First-principles data

Pt5Hf4SnS20 [P2/m] | r²SCAN+rVV10 | shear modulus: 30 GPa | Young's modulus: 73 GPa
LiCa2C12As [P-3m1] | r2SCAN | shear modulus: 89 GPa | Young's modulus: 217 GPa
FeRuSi2 [Fm-3m] | r2SCAN | shear modulus: 97 GPa | Young's modulus: 259 GPa
NaCa2GdFe4Ti8O24 [Pm] | r²SCAN+U | shear modulus: 82 GPa | Young's modulus: 211 GPa